## the gas-phase ion-pair formation e⁻ + SiFClI → SiClI⁺ + F⁻ + e⁻
PBE0-D3(BJ)//ωB97X-D3(BJ) results
remark: not checked against measurements
thermochemical threshold E$_{th}$(0 K): 10.41 eV